rev-vdW-DF2 predicts that the reaction Rh(CH2CHCHCH2)Cp(g) + 25/2 H2(g) → Rh(s) + 9 CH4(g) (remark: this method missed its lab check, putting depositions too far uphill) has an electronic contribution to the reaction energy of -10.90 eV, a Gibbs free energy change at 200 °C for gaseous reactants and products each at 1 bar of -6.87 eV, a Gibbs free energy change at 300 °C for gaseous reactants and products each at 1 bar of -6.43 eV and a Gibbs free energy change at 400 °C for gaseous reactants and products each at 1 bar of -5.95 eV.

RPBE//rev-vdW-DF2 gives the reaction Ru(Me-amd)2(CO)2(g) → Ru(s) + 1/2 C2H4(g) + 4 HCN(g) + 2 CO(g) + 3 CH4(g) (Me-amd: N,N'-dimethylacetamidinate) (remark: this method missed its lab check, putting depositions too far uphill) an electronic contribution to the reaction energy of 4.21 eV, a Gibbs free energy change at 200 °C for gaseous reactants and products each at 1 bar of -2.48 eV, a Gibbs free energy change at 300 °C for gaseous reactants and products each at 1 bar of -3.71 eV and a Gibbs free energy change at 400 °C for gaseous reactants and products each at 1 bar of -4.94 eV.

rev-vdW-DF2 gives the reaction Mo(CH2CHCH2)Cp(CO)2(g) + 6 O3(g) → Mo(s) + 10 CO2(g) + 5 H2(g) (remark: this method missed its lab check, putting depositions too far uphill) an electronic contribution to the reaction energy of -44.19 eV, a Gibbs free energy change at 200 °C for gaseous reactants and products each at 1 bar of -49.46 eV, a Gibbs free energy change at 300 °C for gaseous reactants and products each at 1 bar of -50.44 eV and a Gibbs free energy change at 400 °C for gaseous reactants and products each at 1 bar of -51.42 eV.